First-principles data

Calculations on the S-S pair (SO–SO) in monoclinic HfO2 (space group No. 14) (charge -1, spin 1/2, on the O site with 3 Hf at a mean 2.08 Å and the O site with 3 Hf at a mean 2.08 Å, about C1 symmetry, nucleus: Hf with 7 O at 2.04 to 2.20 Å, 4.02 Å from the atom with the most spin) with HSE (remark: hardly checked against measurements for such a metal; the orbital term is left out, and may be large; the isotropic part lacks core polarization) yield a ¹⁷⁷Hf HFC principal value A_ii (lowest in magnitude) of 31.4 MHz, an intermediate-magnitude principal value of the ¹⁷⁷Hf hyperfine tensor of 33.4 MHz and a ¹⁷⁷Hf principal hyperfine coupling constant (largest in magnitude) of 34.4 MHz.